Computed values

VWAl (Cmcm) by PBEsol (remark: without LO-TO splitting) -> highest optical phonon frequency at Γ 405 cm⁻¹
TaW2CN2 (Cm, monoclinic) by r2SCAN+D3(BJ)-ATM -> electronic density of states near the Fermi level (within about 0.2 eV) 0.301 states/eV per atom, Drude ħω_p (rms average over x, y and z) 4.546 eV, ⟨ρλ⟩ (orientational average) 12.59 10⁻¹⁶ Ω m²
Mg3ZnO4 (P3m1, trigonal), -2% uniaxial strain along [0001] by PBEsol -> strain-induced change in total energy 2.413 meV per atom, uniaxial stress σ (positive in tension) -2.897 GPa
Ge2Si3 (P63/mmc) by PET-OMat-S (machine-learned potential) -> ΔH_f 0.38 eV per atom